DFT results

Q: What does BEEF-vdW on rescaled rev-vdW-DF2 geometries give for C occupying an interstitial site under the N-terminated (10-11) surface of epsilon-TaN (1.2 C atoms/nm², most stable site up to 2.15 Å deep) (remark: the same calculation in rev-vdW-DF2 missed its lab check on pure metals; a host atom moved far off its site; metastable, as a structure with a displaced host atom lies lower)?
A: The C absorption energy relative to CH₄(g) − 2 H₂(g) (negative if exothermic) is 2.40 eV and the energy relative to the C adatom is 0.59 eV.

Task: estimate the rev-vdW-DF2 result for B in a subsurface interstitial site below the Si-terminated (021) surface of C49-TiSi₂ (axes a < c < b, 1.2 B atoms/nm², most stable site 2.37 to 4.73 Å deep) (remark: this method missed its lab check on pure metals; the real surface would probably be partly covered by its own adatoms; a host atom moved far off its site).
Answer: ΔE_abs for BH₃(g) → B(abs) + 3/2 H₂(g) (negative if exothermic) 0.25 eV and energy relative to the B adatom 1.03 eV

Q: What does rev-vdW-DF2 give for interstitial B in the subsurface region of the Al-terminated γ-TiAl (110) surface (indices of the four-atom cell, 1.5 B atoms/nm², most stable site up to 2.15 Å deep) (remark: this method missed its lab check on pure metals)?
A: The ΔE_abs for BH₃(g) → B(abs) + 3/2 H₂(g) (negative if exothermic) is -1.07 eV and the energy relative to the B adatom is -0.70 eV.

Task: estimate the r²SCAN+rVV10 on rescaled rev-vdW-DF2 geometries result for H at a subsurface interstitial site of Ti(0001) (1.9 H atoms/nm², most stable site 2.15 to 4.3 Å deep) (remark: magnetic, but relaxed without spin).
Answer: ΔE_abs for ½ H₂(g) → H(abs) (exothermic negative) -0.62 eV